Computed values

[r²SCAN+rVV10] Cl adatom on mixed OH/H2O-terminated AlN(0001), 3:1 OH:H2O on the top Al atoms, 1.00 adsorbates per nm² (remark: the slab has an unscreened polarization field; the surface is metastable, as it has a lower form; a bond of the surface opens): deformation energy of the surface = 0.39 eV, interaction energy of the deformed adsorbate and surface = -1.21 eV, nonlocal dispersion term of the adsorption energy = -0.12 eV, zero-point energy change on adsorption = 0.02 eV, highest harmonic wavenumber of the adsorbate = 178 cm-1
[(RPA+rSE)@PBEsol//r²SCAN+rVV10] initially bare Si0.5Ge0.5(100), with buckled dimers (p(2×2)), after adsorbing 6.5 Br per nm², reaction 1/2 Br2(g) → Br(surface), surface area of 1.23 nm² per cell (remark: r2SCAN+rVV10 missed its lab check on metals; one random arrangement of the alloy): mean reaction energy (from zero up to this coverage) = -2.15 eV
[rev-vdW-DF2//r²SCAN+rVV10] Cu2O(100) with 5.6 bridging OH/nm² (model of native copper oxide), reaction OH* + H2 → H* + H2O, A = 1.43 nm² per cell (remark: r2SCAN+rVV10 missed its lab check on barriers): activation barrier (from the adsorbed state) = 1.06 eV, transition-state energy (relative to the separated reactants) = 0.99 eV
[r²SCAN on HSE06 geometries] α-Al2O3 (R-3c), C substitutional on O, charge +3, spin 1/2, about C1 symmetry, nucleus: O with 4 Al at 1.84 to 1.97 Å, 2.61 Å from the atom with the most spin: quadrupole coupling eQVzz/h of ¹⁷O = 2.12 MHz, net spin on the atom (in its Voronoi cell) = 0.031 electrons
[harmonic transition-state theory on rev-vdW-DF2] dissociation of adsorbed HCO into adsorbed CH and O on Mo/Si-terminated tetragonal MoSi2(110) (remark: this method missed its lab check on barriers): log10 of the forward rate constant in s⁻¹ (200 °C) = 8.9, log10 of the forward rate constant in s⁻¹ (300 °C) = 9.6, log10 of the forward rate constant in s⁻¹ (400 °C) = 10.2, log10 of the backward rate constant in s⁻¹ (300 °C, per site at unit coverages) = -3.1
[rev-vdW-DF2] H loss from adsorbed HCHO to give HCO* and H* on β-Mo2N(001) with Mo/N termination: C-H distance in the transition state (breaking bond) = 1.72 Å, magnitude of the transition state's imaginary frequency (rigid slab) = 695 cm-1, net Bader charge on the adsorbate in the transition state = -1.12 e, zero-point correction to the forward barrier = -0.11 eV
[r²SCAN-D4//ωB97X-D3(BJ)] gaseous SnH3Me, name: trihydrido(methyl)tin (remark: not checked against measurements; the ion is at best metastable): adiabatic electron affinity = -0.41 eV, anion vertical detachment energy = 0.95 eV
[RPBE + harmonic transition-state theory on rescaled rev-vdW-DF2 geometries and vibrations] out-diffusion of hydrogen at the stepped (321) surface of molybdenum, the most weakly bound atom of an adsorbed layer of 14.4 H atoms/nm² (8 per cell), with the others left on the surface, from its most stable site up to 2.15 Å deep to that on the surface, no tunneling (remark: not checked against measurements; almost no barrier, so only a formal rate): log10 of the rate constant in s⁻¹ (200 °C) = 13.0, log10 of the rate constant in s⁻¹ (300 °C) = 13.1, log10 of the rate constant in s⁻¹ (400 °C) = 13.1
[rev-vdW-DF2//r²SCAN+rVV10] bare Ru(0001), reaction HfCp(NMe2)3 → C11H22HfN3* + H* (by C-H scission; HfCp(NMe2)3 = (cyclopentadienyl)tris(dimethylamido)hafnium) at a full inhibitor layer of methanesulfonic acid (bound by MeSO3H → CH3SO3* + ½ H2; 5.7 per nm²), 1.57 nm² cell (remark: not checked against measurements; a higher saddle may lie on the way; an inhibitor lifts off the surface, over an unknown barrier; includes a rearrangement of the surface; the inhibitors move aside, over an unknown barrier): transition-state energy (relative to the separated reactants) = 0.55 eV, activation barrier (from the adsorbed state) = 1.19 eV, shift of the transition-state energy by the inhibitor (inhibited less uninhibited surface, each at its best site) = 2.88 eV
[r²SCAN-D4//ωB97X-D3(BJ)] gas-phase reaction e + CdH2 → CdH + H⁺ + 2e (remark: not checked against measurements): thermochemical threshold energy at 0 K = 16.56 eV
[LAK on r²SCAN geometries] amorphous Ga-Zn oxide (Ga:Zn = 1:2), O atom (bonded to 1 Ga and 3 Zn; 2.83 Å from the defect) at an O vacancy holding one H (charge -1; as H on metal; the missing O was bonded to 1 Ga and 3 Zn; nearest metals Zn at 1.5 Å, Zn at 1.6 Å, Zn at 1.8 Å, Zn at 2.0 Å and Zn at 3.3 Å) (remark: such values missed their lab check; a learned potential made the glass; metals trap two of the electrons, and in HSE06 such forms are almost never as stable as charge +1): quadrupole coupling C_Q of ¹⁷O = -1.48 MHz
[ωB97M-V//r²SCAN+rVV10] AlCl3 on Ge(110) whose top Ge atoms each carry one H, non-dissociative adsorption, θ = 0.74 nm⁻² (remark: not checked against measurements; counts from the monomer, though the vapour can be largely dimers): adsorption energy (negative if bound) = -0.74 eV
[harmonic transition-state theory on RPBE//rev-vdW-DF2] the reaction Rh(acac)3* + O* → Rh(CH3C(O)CHC(CH2)O)(acac)2* + OH* on Rh(111) precovered with 5.1 O per nm², 1.57 nm² cell, acac: acetylacetonate (remark: may be too fast, as any rise to the separated fragments isn't counted): log10 of the forward rate constant in s⁻¹ (200 °C, per site at unit coverages) = 2.4, log10 of the forward rate constant in s⁻¹ (300 °C, per site at unit coverages) = 4.3, log10 of the forward rate constant in s⁻¹ (400 °C, per site at unit coverages) = 5.7
[ωB97M-V/SMD//B3LYP-D4] HF2⁻-mediated Si–N bond scission in the SiCN model cluster Si(CH3)(OH)2-NHSiH3 in water, extra explicit waters: 3, etchant: 1 M, mechanism: associative (remark: this method missed its lab check): Gibbs energy of the reactant complex relative to the separated reactants (25 °C) = 17.0 kJ/mol, Gibbs energy of the first transition state relative to the separated reactants (Si-F forms, 25 °C) = 63.0 kJ/mol, Gibbs energy of the intermediate relative to the separated reactants (adduct, 25 °C) = 10.3 kJ/mol, Gibbs energy of the product complex relative to the separated reactants (25 °C) = -22.2 kJ/mol
[LAK on r²SCAN geometries] amorphous In-Ga-Zn oxide (In:Ga:Zn = 1:3:6), O atom (bonded to 1 In and 2 Ga; 2.60 Å from the defect) at interstitial H (charge -1; as H on metal; nearest metals Zn at 1.6 Å, Zn at 1.7 Å, Ga at 2.3 Å, Zn at 2.8 Å and In at 3.1 Å) (remark: such values missed their lab check; a learned potential made the glass; usually not the lowest form at this charge): quadrupole coupling C_Q of ¹⁷O = 5.02 MHz
[harmonic transition-state theory on RPBE//rev-vdW-DF2] the reaction CuCl* + H* → Cu* + HCl* on Al-terminated θ-CuAl2(001) (remark: a lower minimum lies just before the saddle): log10 of the forward rate constant in s⁻¹ (200 °C, per site at unit coverages) = -1.5, log10 of the forward rate constant in s⁻¹ (300 °C, per site at unit coverages) = 1.1, log10 of the forward rate constant in s⁻¹ (400 °C, per site at unit coverages) = 3.0
[ωB97M-V//ωB97X-D3(BJ)] the gas-phase dissociative ionization e⁻ + Ge(iPr)Cl3 → Ge(iPr)Cl2 + Cl⁺ + 2 e⁻ (remark: not checked against measurements): thermochemical threshold energy at 0 K = 17.00 eV
[rev-vdW-DF2] 7-layer WS2 slab with the stacking sequence AbA-BcB-CaC-AbA-BcB-CaC-AbA, site letters run upward through the stack, cations lowercase and anions uppercase (remark: not checked against measurements): mean electrostatic potential at layer 2's atoms minus layer 1's (from the bottom) = -52.3 mV, mean electrostatic potential at layer 3's atoms minus layer 2's (from the bottom) = -61.0 mV, mean electrostatic potential at layer 4's atoms minus layer 3's (from the bottom) = -61.1 mV, mean electrostatic potential at layer 5's atoms minus layer 4's (from the bottom) = -61.0 mV, mean electrostatic potential at layer 6's atoms minus layer 5's (from the bottom) = -61.1 mV, mean electrostatic potential at layer 7's atoms minus layer 6's (from the bottom) = -68.8 mV
[r²SCAN-D4/SMD//B3LYP-D4 with 12 explicit outer waters] [MoO4]²⁻(aq) + C2H2O4(aq) ⇌ [MoO3(C2O4)(H2O)]²⁻(aq), ligand, in any protonation state: oxalate (remark: not checked against measurements, and ωB97M-V/SMD's mean absolute error on binding constants is 1.8 log units): log10 of the equilibrium constant at 25 °C = 7.2
[optB88-vdW//rev-vdW-DF2] zirconium bromide (ZrBr4) (P2/c) (remark: not checked against measurements; has imaginary modes): harmonic enthalpy of formation at 298 K (from solid Zr and Br2 gas at 1 bar) = -1.727 eV/atom
[DFT (r2SCAN)] RuAl (Pm-3m), Cr on Ru's site at the antiphase boundary on (110), with a shift of 1/2[1-11], after sliding sideways from the ideal structure: magnetic moment of Cr (on the site nearest the fault plane) = 2.87 μB, magnetic moment of Cr (far from the fault) = 3.12 μB
[transition-state theory on HSE06-D3(BJ)//r²SCAN+rVV10] amorphous SiO2 with 4.1 OH per nm², tetrakis(dimethylamido)zirconium adsorbed on a full inhibitor layer of (dimethylamino)trimethylsilane (bound by SiMe3(NMe2) + H* → SiC3H9* + C2H7N; 2.8 per nm²), less one molecule per cell,, 1.45 nm² cell (remark: not checked against measurements; one patch of a glass that a learned potential made; the slab has a lower form; with estimated vibrations): Arrhenius activation energy of molecular desorption (250 °C) = 0.73 eV, log10 of the rate constant of molecular desorption in s⁻¹ (150 °C) = 10.2, log10 of the rate constant of molecular desorption in s⁻¹ (250 °C) = 11.9, log10 of the rate constant of molecular desorption in s⁻¹ (350 °C) = 13.1
[hybrid DFT (HSE06)] diamond cubic Si (Fd-3m), As substitutional next to the C interstitial, charge 0, spin 1/2, about Cs symmetry, nucleus: Si with 1 C at 1.86 Å and 3 Si at 2.32 to 2.43 Å, 1.86 Å from the atom with the most spin (remark: sensitive to the k-mesh; the isotropic part lacks core polarization): isotropic ²⁹Si hyperfine coupling a = 34.7 MHz, axial ²⁹Si hyperfine coupling b (A∥ = a + 2b) = -0.56 MHz
[HSE06 on r²SCAN geometries] amorphous InGaZnO_x (In/Ga/Zn molar ratio 5/1/6), O atom (bonded to 2 In and 2 Zn; 3.63 Å from the defect) (the higher in coupling of 2 such) at an O vacancy (charge 0; the missing O was bonded to 2 In and 2 Zn; nearest metals Zn at 1.7 Å, In at 1.8 Å, In at 2.0 Å, Zn at 2.4 Å and Zn at 3.1 Å) (remark: such values missed their lab check; a learned potential made the glass): quadrupole coupling C_Q of ¹⁷O = 3.09 MHz